Calculated properties

r2SCAN+rVV10 gives an O atom (bonded to H and C; donating an H bond to O) of intact adsorbed CF3COOH on dehydrated a-SiO2 (strained, exposed Si sites, 1.4 free OH nm⁻²) (adsorbed at an areal density of 0.69/nm²) (remark: one small patch, and a learned potential made the glass; the surface is metastable, as it has a lower form; at best metastable, as a reacted form is lower) an O-H bond distance of 1.02 Å, an O-C bond distance of 1.27 Å, a H-to-acceptor separation in the H bond donated to oxygen of 1.57 Å and a height h above the top non-H atom of the adsorbate-free slab of -0.3 Å.

r2SCAN + T-matrix and Boltzmann transport gives vanadium substituting for silicon in beta-Si3N4 (defect density 1e20 cm-3, -1 charge state, 2 unpaired spins, electron-phonon scattering not included) (remark: this method missed its lab check on dopants that give free carriers; the defect's scattering is probably a little low; leaves out scattering by the defect's spin or reorientation; this method makes the pure crystal's conductivity far too high) an average inverse phonon lifetime due to defects at 2 THz of 1.2 ns⁻¹, an average inverse phonon lifetime due to defects at 3 THz of 21 ns⁻¹, an average inverse phonon lifetime due to defects at 4 THz of 67 ns⁻¹, an average inverse phonon lifetime due to defects at 6 THz of 210 ns⁻¹, an average inverse phonon lifetime due to defects at 8 THz of 170 ns⁻¹ and an average inverse phonon lifetime due to defects at 12 THz of 120 ns⁻¹.

PBEsol predicts that wurtzite AlN with Ca on 8.33% of the cation sites and Zr on 8.33% of the cation sites ((0001) film at +1% biaxial strain, one quasi-random Al40Ca4Zr4N48 cell) (remark: the same calculation in HSE06 missed its lab check) has a computed bandgap energy (counting any defect levels) of 2.26 eV.

B3LYP-D4/C-PCM gives the second transition state in the aqueous cleavage of the Y-O bond of YF2(H2O)-OY(OH)2(H2O) (a cluster model of Y2O3) by H2O2 (keeping its O-O bond) (3 further explicit waters, etchant at 1 mol/L, a path on which the metal first binds the new group; at this point: Y-O forms and Y-O breaks) a length of the Y–O bond to the leaving group of 3.233 Å, an unsigned wavenumber of the imaginary mode of 101 cm-1, a length of the partially formed Y-O bond of 2.329 Å and an attack angle relative to the bond to the leaving group of 84 degrees.

r2SCAN+rVV10 predicts that polar orthorhombic (Pca21) ZrO2 with Mg on 3.12% of the cation sites and compensating vacancies on 1.56% of the O sites ((111) film at -2% biaxial strain, one quasi-random Zr31MgO63 cell) has an average Bader charge per Mg atom of 1.77 e, an average Bader charge per Zr atom of 2.68 e and an average Bader charge per O atom of -1.35 e.

transition-state theory on optB88-vdW//r2SCAN+rVV10 gives the reaction BuSH → SH* + C4H9* (BuSH = butanethiol) on bare Ta(110) surface (surface cell area 1.23 nm², p = 10 Pa) (remark: r2SCAN+rVV10 missed its lab check on sticking probabilities; a lower path may exist; with estimated vibrations) a base-10 logarithm of the unimolecular rate constant from the adsorbed state in s⁻¹ at 250 °C of 6.2.

r2SCAN gives Cu on Ge's site at the 30° Shockley partial in Ge (Fd-3m) (Burgers vector 1/6⟨112⟩, line along ⟨110⟩, glide plane (111), core structure: glide set, with its core atoms paired along the line, one defect per 16.1 Å of line) a nearest-neighbor distance of Cu in bulk, q = -2 of 2.3 Å, a q_Löwdin(Cu), bulk, defect charge -2 of 0.80 e and a Hirshfeld-projected atomic moment of copper in the bulk for defect charge -2 of 0.14 μB.

HSE06 on r2SCAN geometries gives a Ga atom (neighbours O at 1.79, 1.84, 1.86 and 1.94 Å; nearest metal Ga at 2.83 Å; 4.41 Å from the defect) at an O vacancy (charge +1; the missing O was bonded to 2 In and 2 Ga; nearest metals Ga at 1.7 Å, In at 2.0 Å, In at 2.4 Å, Ga at 2.5 Å and Ga at 3.4 Å) in amorphous InGaO_x (In/Ga = 1/2) (remark: a learned potential made the glass; this form is never the stable one in HSE06) a l = 0 component of the spin population in the atom's PAW augmentation sphere of 0.003 electrons, a p spin population ρp inside the atom's PAW sphere of 0.003 electrons and an atomic d spin population ρd within the PAW radius of 0.000 electrons.